Simulation summary

Task: estimate the HSE06 result for K₂NaSbO₄ in I4̄.
Answer: calculated minimum direct band gap 4.533 eV

Task: estimate the PET-OMAD-S (machine-learned potential) result for Y2PtSi in P21/m (remark: without LO-TO splitting).
Answer: highest optical phonon frequency at Γ 276 cm-1

Q: What does r2SCAN+D3(BJ) give for a 2D sheet of PtTe₂ in C2/m (2L)?
A: The cleaving energy is 0.46 J/m^2.

Q: What does LDA give for a neutral native yttrium interstitial in Y₂ZrO₅ in C2/c (32-atom supercell, elemental reference states) (remark: doubtful: it includes the strain energy of another functional's geometry)?
A: The formation energy E_f is 2.43 eV.

Q: What does PBEsol give for a (1 1 0)-oriented surface of CoPt₄Zn in P4/mmm (7.7 Å thick layer)?
A: The work function Φ is 5.31 eV.

Task: estimate the HSE06 result for NpAs in Fm3̄m.
Answer: calculated VBM–CBM gap 0.00 eV

Task: estimate the MACE-MPA-0 (machine-learned potential) result for Ta2Cr in I4/mmm.
Answer: elastic constant C44 78.00 GPa, polycrystalline Poisson's ratio ν (Hill average) 0.342, v_L (polycrystal) 5.019 km/s, transverse elastic wave velocity in the polycrystal 2.462 km/s and Debye temperature from elastic wave velocities 326.5 K

Q: What does r2SCAN give for a (0 1 0)-oriented surface of TaSn₂ in Fddd (7.3 Å thick layer)?
A: The average distance from each atom to its closest neighbor is 2.810 Å, the film thickness t from the outermost nuclear positions is 6.181 Å and the shortest interatomic distance is 2.752 Å.